According to r2SCAN on HSE06 geometries, nitrogen on a lattice site neighboring tin on a lattice site in c-Si (charge 0, spin 1/2, about C3v symmetry, nucleus: Si with 4 Si at 2.35 to 2.36 Å, 7.78 Å from the atom with the most spin, mean of 3 alike) (remark: the isotropic part lacks core polarization) has a ²⁹Si isotropic hyperfine coupling constant of -7.66 MHz and an axial spin-dipolar term b of the ²⁹Si A-tensor (A∥ = a_iso + 2b) of -0.66 MHz.